Sr2TeSe2 in I4/mmm, no. 139, at 2 GPa | vdW-DF-cx | CBM effective mass 0.27 m_0
Pb2Cd2SnSe5 in R3m, R3m order with 12% unlike pairs | GGA-PBEsol (remark: doubtful: the gap is so narrow that the bands may be inverted) | CBM effective mass 0.18 m_0
Al5As3Se3 in Pmm2, no. 25, at 0.5 GPa | SCAN+rVV10 (remark: doubtful) | CBM effective mass 0.33 m_0
GeSiO4 in Fdd2, no. 43, +1.5% uniaxial strain along [001] | r²SCAN | CBM effective mass 0.50 m_0
LiTaS3 in Pnma, +3% biaxial strain in the (010) plane | AM05 | CBM effective mass 0.94 m_0
PbZn7O8 in P3m1, no. 156 | vdW-DF-cx | CBM effective mass 0.63 m_0
ScTaO4 (scandium orthotantalate) in P21, no. 4, +1.5% shear strain between [100] and [010] | rev-vdW-DF2 (remark: doubtful: the cell may not be fully relaxed) | CBM effective mass 2.05 m_0
Li3TaSe4 in I-42m, no. 121 | r²SCAN | CBM effective mass 1.42 m_0
La5AgSe8 in I-4, no. 82 | vdW-DF2 | CBM effective mass 0.93 m_0
BaScSiF in P4/nmm, no. 129 | r²SCAN (remark: doubtful) | CBM effective mass 2.42 m_0
CdSc2O4 in Fd-3m, no. 227, at 4 GPa | HLE17 | CBM effective mass 0.48 m_0
CsRbK2Ca4As4 in I4mm, no. 107 | r²SCAN | CBM effective mass 0.26 m_0
InGaSeTe in R3m, no. 160 | r2SCAN+D3(BJ) | CBM effective mass 0.11 m_0
InAl2PSb2 in Cm, no. 8 | GGA-PBEsol (remark: doubtful) | CBM effective mass 0.10 m_0
Si2H6Zn in P21/c, no. 14 | rVV10 | CBM effective mass 0.55 m_0
Na6H4ClF in C2/m, no. 12 | GGA-PBEsol | CBM effective mass 0.49 m_0
SiCl3At in Pmn21, on the lattice of SiBr3At | rev-vdW-DF2 | CBM effective mass 0.74 m_0
As4SO7 in P-1, at 1.5 GPa | SOGGA | CBM effective mass 1.15 m_0
Ba2SrLu4O9 in R32, no. 155, at 10 GPa | GGA-PBEsol | CBM effective mass 0.51 m_0
rhombohedral BiFeO3 in R3c | HSE06 (remark: doubtful: two programs disagree under PBEsol) | CBM effective mass 2.06 m_0
RaAgSF in P4/nmm, no. 129, +1.5% uniaxial strain along [001] | HSE06 | CBM effective mass 0.30 m_0
BaZn7O8 in P3m1, no. 156 | GGA-PBEsol | CBM effective mass 0.17 m_0
orthorhombic iron disilicide, -3% biaxial strain in the (010) plane | mTASK | CBM effective mass 3.67 m_0
C4H4FN3O in P21/c, at 4 GPa | LDA | CBM effective mass 3.11 m_0